W2Ta2EuC5 [R-3m, No. 166] by r²SCAN => shear modulus 180 GPa, Young's modulus 445 GPa
Al2Pa [I4_1/amd, No. 141] by r²SCAN => shear modulus 45.9 GPa, Young's modulus 118 GPa
NiLuAs [P6_3/mmc, No. 194], spin polarisation off by r²SCAN => shear modulus 55 GPa, Young's modulus 143 GPa
AgSiAsTe [I212121] by r2SCAN+rVV10 => shear modulus 22 GPa, Young's modulus 59 GPa
dimercury oxide [P-1, No. 2] by r2SCAN+rVV10 => shear modulus 10 GPa, Young's modulus 27 GPa
UFeCoSi2 [P4/nmm], no spin by r²SCAN => shear modulus 109 GPa, Young's modulus 275 GPa
CdGa4Sb4Se [R3m] by r2SCAN+rVV10 => shear modulus 30 GPa, Young's modulus 76 GPa
GaCu2Te2I [I-4m2, No. 119] by r2SCAN+rVV10 => shear modulus 22.9 GPa, Young's modulus 60 GPa
YNi5 [F-43m], no spin by GGA-PBE => shear modulus 55 GPa, Young's modulus 146 GPa
calcite-type iron(II) carbonate by r²SCAN => shear modulus 39 GPa, Young's modulus 107 GPa [experiment: shear modulus = 51 GPa (siderite); FeCO3 (siderite, R-3c): Young's modulus = 125 GPa (film, 298 K, average, polycrystalline corrosion scale grown on carbon steel, Vickers micro-indentation)]
PtCaTeO6 [P312, No. 149] by r2SCAN+rVV10 => shear modulus 57 GPa, Young's modulus 148 GPa
VBeSi [P63/mmc] by r²SCAN => shear modulus 99 GPa, Young's modulus 248 GPa
Pt5Gd [P6/mmm, No. 191] by r²SCAN => shear modulus 79.6 GPa, Young's modulus 211 GPa
ReNaGe4 [I4/mcm, No. 140] by r²SCAN => shear modulus 35 GPa, Young's modulus 88 GPa
Cu2CdO4 [P2/c] by r2SCAN+rVV10 => shear modulus 27 GPa, Young's modulus 73 GPa
YbLiSb [Pnma, No. 62] by r²SCAN => shear modulus 31.8 GPa, Young's modulus 75 GPa